Calculated properties

## O at the Σ9 (221)[1-10] symmetric tilt grain boundary in fcc Ir, substituting for Ir, 4.51 solute atoms per nm²
LAK + Landauer transport results
remark: the same calculation in r2SCAN missed its lab check on pure metals' clean boundaries; may not be converged
change in specific resistance relative to the clean grain boundary: 0.353 fΩ m²
area-specific resistance: 1.03 fΩ m²
mean reflection coefficient for electrons: 66.4 %
Landauer conductance per unit cross-sectional area: 0.6466 ×10¹⁵ S/m²

## 4-atom niobium nucleus on clean WC(0001) (W-terminated), most stable 3D or vertical isomer
r2SCAN+rVV10 results
shortest Nb-Nb distance in the cluster: 2.39 Å
shortest distance to a surface W atom: 2.74 Å
net Bader charge of the cluster: 0.82 e
m_s of the cluster (Hirshfeld, net): 0.0 μB
cluster adhesion energy referenced to the unrelaxed gas-phase cluster in its supported shape (positive means bound): 13.68 eV

## gaseous GaMe(O2CH), name: (formato)(methyl)gallium
G0W0@ωB97X-D3(BJ)//ωB97X-D3(BJ) results
remark: not checked against measurements
binding energy of occupied level 7, counted from the highest, with levels of like energy grouped: 14.3 eV
binding energy of occupied level 8, counted from the highest, with levels of like energy grouped: 14.4 eV
binding energy of occupied level 9, counted from the highest, with levels of like energy grouped: 15.6 eV
binding energy of occupied level 10, counted from the highest, with levels of like energy grouped: 16.4 eV
binding energy of occupied level 11, counted from the highest, with levels of like energy grouped: 17.2 eV
binding energy of occupied level 12, counted from the highest, with levels of like energy grouped: 20.7 eV

## H–P bond scission of PH* to H* + P* over Cu(111)
rev-vdW-DF2 results
remark: this method missed its lab check
forward barrier E_a,fwd, referenced to the adsorbed reactant: 0.41 eV

## a single Mn adatom on Re(0001)
r2SCAN+rVV10 results
remark: this method missed its lab check on metal adatoms
atomic adsorption energy with respect to the isolated atom (negative means binding): -3.494 eV

## bare Au(111) surface, ordered monolayer of the alcohol C12H26O (R-OH → RO* + ½ H2, R = dodecyl), Γ = 4.58 molecules nm⁻², 1/cell
rev-vdW-DF2 results
remark: without the herringbone reconstruction
number of tail bonds in the gauche conformation: 0 per cell
mean number of adsorbate–substrate bonds: 2 per molecule
mean bond length between adsorbate O and surface Au: 2.28 Å

## GaP [F-43m], Ni on Ga's site at the P core of the 30° Shockley partial, Burgers vector 1/6⟨112⟩, line along ⟨110⟩, glide plane (111), core structure: glide set, with its core atoms paired along the line, one defect per 15.4 Å of line
r²SCAN results
nearest-neighbor distance of Ni at the dislocation core, charge state -1: 2.22 Å
Löwdin atomic charge of Ni at the dislocation core (defect charge state -1): 0.60 e
separation between the most favourable binding site and the centre of the dislocation core in charge state -1: 1.8 Å
excess Voronoi volume, in the undecorated dislocation core, of the lowest-energy site for defect charge -1: 9.5 %

## zincblende Ge0.5Si0.5, Au at the Si position (AuSi), ordered host, defect in charge state +1, excluding free-carrier scattering
HSE06 (partly with r2SCAN force constants) + T-matrix and Boltzmann transport results
remark: the same calculation in r2SCAN missed its lab check on dopants that give free carriers; rough, as it's largely extrapolated to long waves; rough, as its electronic state depends on the k-points; the real, disordered material conducts heat much less well; rough, as an atom is too loosely held to be harmonic; the force constants are rough
κ_L at 300 K with 1 × 10²¹ defects/cm³: 3.06 W/m·K

## Ni-Al compound NiAl [Pm-3m], random substitution of aluminum by titanium, Al-site fraction 6%, overall site fraction 2.8/100
r2SCAN on PBEsol geometries results
N(E_F): 0.39 states/(eV atom)

## alpha-quartz SiO2 [P3221], Hg at the Si position (HgSi), q = +1, S = 3/2, approximately C1 symmetry
DD-PBE0 on HSE06 geometries results
remark: a lower, rearranged state exists; the ground state is unsure
sum of Hg atomic spin populations: 0.06 electrons
sum of O atomic spin populations: 2.96 electrons
sum of Si atomic spin populations: -0.02 electrons

## cubic CdTe, Nb at the Cd position (NbCd)
r2SCAN+rVV10 with HSE06 band edges results
remark: spin-orbit coupling matters here, and is left out; less sure for a partly filled d or f shell; a charge may not be stable
(2+/+) thermodynamic transition level above the valence band edge: 0.17 eV
(2+/+) thermodynamic transition level below the conduction band edge: 1.41 eV

## GaN(0001), with OH on three in four of the top Ga atoms and H2O on the rest, In atom (in C2H6In; bonded to 2 C, and to 2 O of the surface) of the adsorbed product of the step O-H* + InMe3 → O-InMe2* + CH4, coverage 0.95 per nm²
r2SCAN ΔSCF on r2SCAN+rVV10 geometries results
remark: not checked against measurements; the slab has an unscreened polarization field; the surface is metastable, as it has a lower form; the product may have lower forms
In 3d5/2 core-level shift vs. In bonded to 3 C in gas-phase TMIn: -0.91 eV
initial-state In 3d5/2 CLS referenced to In bonded to 3 C in InMe3 vapor: 0.20 eV
In 3d5/2 final-state shift ΔE_fs, referenced to In bonded to 3 C in the free TMIn molecule: -1.11 eV

## lone Pd adatom on a coherently strained 2 ML Pd overlayer on Mo(110)
r2SCAN+rVV10 results
remark: probably depends on the cell's size; the added element's arrangement is assumed
closest Pd separation at the diffusion saddle point (lowest-barrier hop): 2.51 Å
height h at the TS of the most favorable hop, above the top atom of the clean surface: 1.91 Å
Bader charge in the transition state (TS) of the easiest hop: 0.03 e
abs(m_s) of the adatom from Hirshfeld partitioning, saddle point of the lowest-barrier hop: 0.13 μB

## diamond-cubic Ge [Fd-3m], C on Ge's site next to a vacancy of Ge, at the measured lattice, charge -2, spin 1, about Cs symmetry, nucleus: Ge with 4 Ge at 2.44 to 2.48 Å, 3.55 Å from the atom with the most spin, mean of 2 alike
HSE results
remark: the isotropic part lacks core polarization
⁷³Ge hyperfine principal value A_1 (ordered by increasing magnitude): -5.90 MHz
germanium-73 hyperfine tensor eigenvalue with the middle absolute value: -6.03 MHz
⁷³Ge principal hyperfine coupling constant (largest in magnitude): -10.3 MHz

## short-circuited RuO2(100)/Hf0.5Zr0.5O2(001)/RuO2(100) capacitor with a polar Pca2_1 film and O-terminated electrodes, 8 cation planes thick, ordered alloy, rutile RuO2 strained to fit the film, abrupt single-domain model, polarization counted from cubic fluorite, with 1/2 O removed and 1/2 N added for each outermost cation at its top interface, at the bottom electrode
PBEsol on r2SCAN+rVV10 geometries results
remark: the same calculation in r2SCAN+rVV10 missed its lab check; an electrode reconstructed; sensitive to spin; includes any change in the interface's bonding
n-type Schottky barrier for P away from the electrode relative to P toward it: 1.70 eV

## elementary step HCOOH* → HCO* + OH* on the Ru(0001) surface precovered by para-cymene (0.6 per nm²), 1.59 nm² cell, cymene: p-cymene
optB88-vdW//rev-vdW-DF2 results
remark: the same calculation in rev-vdW-DF2 missed its lab check on clean surfaces' barriers; an adsorbed state may be short-lived
E_a,rev (from separately adsorbed products): 0.71 eV